Simulation summary

FeAl2 (Fddd), (010) surface, ending in Al over Fe
functional: r2SCAN
calculated surface bandgap Eg: 0.00 eV

(001)-oriented monoclinic Ag5BiO4 surface (P21/c), Ag-terminated, with O beneath
functional: r2SCAN
calculated surface bandgap Eg: 1.81 eV

(010)-oriented orthorhombic SiSeS surface (Ima2), Se-terminated, with S beneath
functional: r2SCAN+rVV10
calculated surface bandgap Eg: 2.53 eV

(100)-oriented orthorhombic Sr3SbP surface (Pnma), terminated by 2 Sr, with Sb beneath
functional: r2SCAN+rVV10
calculated surface bandgap Eg: 1.03 eV

(011)-oriented orthorhombic Hf2ZrN4 surface (Cmcm), N-terminated, with N, Hf, N, Zr and Hf beneath
functional: r2SCAN
calculated surface bandgap Eg: 0.09 eV

(20-1)-oriented monoclinic CaAl4O7 surface (C2/c), Al-terminated, with 2 O beneath
functional: r2SCAN
calculated surface bandgap Eg: 3.73 eV

(10-1)-oriented monoclinic SrCa(O2)2 surface (C2), terminated by 2 O, with SrCa beneath
functional: r2SCAN
calculated surface bandgap Eg: 3.48 eV

(001)-oriented monoclinic KErW2O8 surface (C2/c), O-terminated, with O, O and O beneath
functional: r2SCAN
remark: 4f levels left out
calculated surface bandgap Eg: 3.62 eV

Tl2Zr3OF12 (R-3m), (10-14) surface, ending in half a plane of F over half a plane of F and F
functional: r2SCAN
calculated surface bandgap Eg: 4.80 eV

wurtz-stannite AgCd2GaSe4 (Pmn21), (010) surface, ending in Se over Ag
functional: r2SCAN+rVV10
calculated surface bandgap Eg: 0.98 eV

(001)-oriented scheelite-type LaAsO4 surface, terminated by 2 O, with LaAs beneath
functional: r2SCAN
calculated surface bandgap Eg: 4.69 eV

perovskite FeTiO3 (Pnma), (110) surface, ending in Fe over O and O
functional: r2SCAN+U
calculated surface bandgap Eg: 1.48 eV

(101)-oriented tetragonal Sr2GaNbO6 surface (I4/m), terminated by half a plane of Ga, with O beneath
functional: r2SCAN
calculated surface bandgap Eg: 3.11 eV

(130)-oriented orthorhombic HfS3 surface (Cmcm), S-terminated, with S (out of HfS), Hf (out of HfS), S and S beneath
functional: r2SCAN+rVV10
calculated surface bandgap Eg: 1.23 eV

(001)-oriented monoclinic AuSbTe surface (C2/c), Te-terminated, with Au beneath
functional: r2SCAN+rVV10
calculated surface bandgap Eg: 0.08 eV

(11-20)-oriented 21R-SiC surface (R3m), SiC-terminated, with SiC beneath
functional: r2SCAN
calculated surface bandgap Eg: 1.00 eV